* Ni₄B₃/In₂AsP(110) interface: r2SCAN with HSE06 band edges (remark: this method failed its lab check) electron barrier -0.12 eV, hole barrier 0.87 eV
* P-6m2 TaN(10-11)/P2₁/m PbTi₃O₇(100): r2SCAN+rVV10 with HSE06 band edges (remark: this method failed a lab check: a barrier's change between two metals on one substrate) electron barrier 0.51 eV, hole barrier 2.78 eV
* amorphous Hf0.7Nb0.3O2.15 on 4H-SiC: r2SCAN with hybrid band edges (remark: a learned potential made the glass; this method failed a lab check: barrier for electrons) electron barrier 0.246 eV
* Pd₃B/GaN(10-10) interface: r2SCAN with HSE06 band edges (remark: this method failed its lab check) electron barrier 1.00 eV, hole barrier 2.15 eV
* I4/m Ta₄N₅(100)/Pnma MoO₃(100): r2SCAN+rVV10 with HSE06 band edges (remark: this method failed a lab check: a barrier's change between two metals on one substrate) electron barrier 0.22 eV, hole barrier 2.98 eV
* amorphous Si0.6Hf0.4O1.71N0.19 on Si3Ge: r2SCAN with hybrid band edges (remark: a learned potential made the glass; this method failed its lab check) electron barrier 2.358 eV, hole barrier 3.893 eV
* Pm-3m FeNi3(100) on R-3c AlF3(01-12): r2SCAN+rVV10 with HSE06 band edges (remark: this method failed a lab check: a barrier's change between two metals on one substrate) electron barrier 1.91 eV, hole barrier 8.83 eV
* TiSi/BAs(001) interface: r2SCAN with HSE06 band edges (remark: this method failed a lab check: a barrier's change between two contacts on one III–V crystal; this method failed a lab check: a barrier's change between two nitrides or other such compounds on Si or Ge) electron barrier 0.94 eV, hole barrier 0.82 eV